| formula | case | theory | remark | O 1s core-level binding energy (CLBE, from the surface's pre-adsorption vacuum level, aligned to one measured peak) [eV] | E$_{B}$(O 1s) − E$_{B}$(substrate O 1s) [eV] |
|---|---|---|---|---|---|
| amorphous HfO$_{2}$ surface at a coverage of 6.7 F atoms per nm² | surface O atom (bonded to H and 3 Hf; 3.3 Å below the adsorbate-free surface's top heavy atom) beside reacted HCl (split into Cl (on Hf) and H (on O)), adsorbed at an areal density of 0.84/nm² | HSE06 ΔSCF on r2SCAN+rVV10 geometries | its lab check passed, but had no case like this; one small patch, and a learned potential made the glass; the surface is metastable, as it has a lower form; other products may be lower | 538.02 | 2.39 |